Simulation summary

| Compound | Space group | System | Theory | Remark | Surface energy γ [J/m²] |
|---|---|---|---|---|---|
| BeSe (beryllium selenide) | R3m | (11-20) facet | DFT-r2SCAN | - | 0.51 |
| In3SbSe3 | Pnma | (301) facet | r2SCAN+rVV10 | perhaps lowered by a distortion | 0.55 |
| MoVTiN3 | R3 | (3-1-21) facet | DFT-PBEsol | - | 3.26 |
| ScRbO2 | P63/mmc | (20-21) facet | r2SCAN+rVV10 | may be polar | 0.95 |
| Ru7Ti6Mg | R-3 | (40-41) facet | DFT-r2SCAN | - | 2.87 |
| Bi2Cs4O5 | C2/m | (11-1) facet | r2SCAN+rVV10 | - | 0.28 |
| AlCuLi2 | F-43m | (331) facet | DFT-r2SCAN | - | 0.97 |
| InCd3AgTeSe4 | Cm | (010) facet | r2SCAN+rVV10 | - | 0.45 |
| full-Heusler SnPd2Sc | - | (110) facet | DFT-r2SCAN | - | 1.21 |
| Y3CaLiGeS4 | Cm | (100) facet | DFT-r2SCAN | - | 0.73 |
| Cs3MgCl5 | I4/mcm | (101) surface | r2SCAN+rVV10 | - | 0.25 |
| Pd13Ni3 | Amm2 | (011) facet | DFT-r2SCAN | - | 1.76 |
| Ta7N9 | P321 | (10-10) surface | DFT-r2SCAN | - | 2.13 |
| Al6PdCa | P4/mmm | (101) facet | DFT-r2SCAN | - | 1.15 |
| Ti3GeN | Cmcm | (131) surface | DFT-r2SCAN | - | 2.10 |
| Ag2HgSnTe2Se2 | C2 | (100) surface | r2SCAN+rVV10 | may be polar | 0.67 |
| Ti2SrO5 | Pbam | (121) facet | DFT-r2SCAN | - | 1.06 |
| Mg2InIrTeO8 | C2 | (100) surface | DFT-r2SCAN | - | 0.75 |
| VN | P63/mmc | (10-12) surface | DFT-r2SCAN | - | 2.65 |
| Ti4ZnLiO8 | F-43m | (110) facet | DFT-r2SCAN | - | 1.20 |
| Hf18MgN12S15 | Cm | (001) facet | DFT-r2SCAN | - | 0.50 |
| Y8PdIn7O24 | P-1 | (111) surface | DFT-r2SCAN | may be polar | 1.30 |
| SiTe2 (silicon ditelluride) | I-42d | (112) facet | r2SCAN+rVV10 | - | 0.53 |
| CoNi2NaO6 | I41/amd | (001) facet, spin-restricted | r2SCAN+U+rVV10 | - | 1.35 |